Simulation summary

| Formula | Symmetry | Theory | Result |
|---|---|---|---|
| orthorhombic AuAlSe₂ | Ibam, No. 72 | HSE | calculated band gap of the monolayer 2.86 eV |
| rhombohedral CrGeTe₃ | R-3, No. 148 | r²SCAN+rVV10 | calculated band gap of the monolayer 0.71 eV; calculated single-layer minimum direct Eg (same spin channel) 1.17 eV; calculated SOC-included band gap Eg of the monolayer 0.48 eV |
| monoclinic BaSb₂O₄ | C2/m, No. 12 | HSE | calculated band gap of the monolayer 4.51 eV |
| monoclinic ScTaS₄ | C2/m, No. 12 | HSE | calculated band gap of the monolayer 0.83 eV |
| rhombohedral MoTe₂ | R3m, No. 160 | r²SCAN+rVV10 | calculated band gap of the monolayer 1.17 eV; calculated SOC-included band gap Eg of the monolayer 1.04 eV |
| trigonal BiIrS₂ | P3m1, No. 156 | r²SCAN+rVV10 | calculated band gap of the monolayer 0.00 eV |
| monoclinic MnFeTe₄ | C2/m, No. 12 | r²SCAN+rVV10 | calculated band gap of the monolayer 0.00 eV |
| IrVSe4 | Cm | HSE | calculated band gap of the monolayer 1.02 eV |